DFT results

Formula & Space group & Case & Functional & V/N [A^3/atom] \\
\hline
InNO4 & P3221 & -1% uniaxial strain along [11-20] & PBE & 10.4 \\
Ga3P2As & Cm & ordered Imm2 structure & PET-OMat-S (machine-learned potential) & 21.8 \\
Sc3V3Bi2 & Amm2 & under an applied pressure of 1 GPa & PET-OMat-S (machine-learned potential) & 20.1 \\
GeSb2Te4 & R3m & - & rVV10 & 32.8 \\
CaMgNH & I4_1md & ε_biax = -0.75% in the (100) plane & PET-OMAD-S+D3(BJ) (machine-learned potential) & 12.4 \\
Sc6InN7 & R-3m & - & SevenNet-0 (machine-learned potential) & 11.7 \\
SnSi9C2 & Cm & under uniaxial strain of -3% in the [010] direction & GFN1-xTB (tight binding) & 18.1 \\
BaPbHf2O6 & Pmm2 & +1.6% uniaxial strain along [001] & SCAN & 14.3 \\